compound	space group	functional	volume [Å³/atom]
Ba$_3$ZnTe$_2$S$_3$	P6$_3$/m	r2SCAN+rVV10	30
Zr$_4$Mo$_3$Re$_3$Tc$_2$	Amm2	r2SCAN	18